At the DFT-r2SCAN level, Ag2HgGeSe4 [I-42m] shows a V/N of 26.6 Å³/atom. At the DFT-r2SCAN level, SrCu4Zn8 [I4/mmm] shows a V/N of 14.9 Å³/atom. At the DFT-r2SCAN level, MoPt5 [C2/m] shows a shear modulus of 101 GPa and an elastic modulus of 271 GPa. According to r²SCANh, Ag17CuIn9Al9O36 [P3m1] has an E_form of -1.62 eV atom⁻¹. According to DFT-r2SCAN, BaSiN2 [Cmce] has a total magnetic moment per atom of 0.00 μB/atom. According to DFT-r2SCAN, the (10-10) surface of Re3Fe2Si3 [P63/mcm] has a surface energy γ of 2.09 J m-2. At the DFT-r2SCAN level, Y2W3O12 [C2/c] shows a calculated density of 6.68 g cm⁻³, an energy relative to competing phases of -19 meV atom⁻¹ and a cohesion energy of 6.76 eV atom⁻¹. Measurements on Y2W3O12 (Pbcn) find a density of 4.4 g/cm³. At the DFT-r2SCAN level, the (111) surface of MnFe2Co3 [P4/mmm] shows an E_vac − EF of 4.37 eV. At the DFT-r2SCAN level, the MnFeCo2(110) surface [P4/mmm] shows a surface energy γ of 2.55 J m-2. According to DFT-r2SCAN, ZrAg2Si2 [I4/mmm] has a calculated density of 7.09 g cm⁻³, an energy relative to competing phases of 225 meV atom⁻¹, a cohesion energy of 4.32 eV atom⁻¹ and a density of states at the Fermi energy of 0.31 per eV per atom. At the DFT-r2SCAN level, Sc3Ru3BP2 [P-62m] shows a total magnetic moment per atom of 0.00 μB/atom. At the r²SCAN+rVV10 level, Ag2PbHgSeS3 [Cm] shows a V/N of 25.8 Å³/atom.